Simulation summary

PdZn3 (I4/mmm), (213) surface by r²SCAN => surface energy 1.3 J/m2
Y$_2$BC$_2$(1 0 5) (I4/mmm) by r2SCAN+rVV10 => surface energy 1.9 J/m2
InAsS$_4$(2 1 1) (I-4) by r²SCAN => surface energy 0.3 J/m2
Ti$_2$AlGe$_3$(1 1 5) (Amm2) by r²SCAN => surface energy 1.4 J/m2
hexagonal YGaO$_3$(11-20) (P6$_3$cm) by r2SCAN+rVV10 => surface energy 1.1 J/m2
BaBi$_3$(1 1 1) (Pm-3m) by r²SCAN (remark: perhaps lowered by a distortion) => surface energy 0.3 J/m2
La$_{12}$Ga$_{20}$O$_{47}$Se(0 1 -1) (P1) by r²SCAN => surface energy 1.1 J/m2
GdInO3 (P63cm), (21-30) surface by r²SCAN => surface energy 1.1 J/m2
Pd$_4$GeAs$_3$(1 0 1) (Pm) by r²SCAN => surface energy 0.7 J/m2
Na$_{15}$Pb$_4$(2 1 1) (I-43d) by r²SCAN => surface energy 0.4 J/m2
ordered Sn$_{0.5}$Ge$_{0.5}$O$_2$(1 0 0) (P-42$_1$m) by r²SCAN => surface energy 1.2 J/m2
CuV2Te4 (Fd-3m), (211) surface by r2SCAN+rVV10 => surface energy 0.7 J/m2
Sr3Ni2Al9 (Immm), (011) surface, no spin by r2SCAN+rVV10 (remark: perhaps lowered by a distortion) => surface energy 1.0 J/m2
Dy$_3$Cu$_2$Ga$_3$(0 0 1) (Cmcm) by r²SCAN => surface energy 1.2 J/m2
K$_2$PbIn$_2$O$_6$(0 0 1) (Cmcm) by r²SCAN (remark: may be polar) => surface energy 1.5 J/m2
TaNb$_8$(1 1 0) (I4/mmm) by r²SCAN => surface energy 2.2 J/m2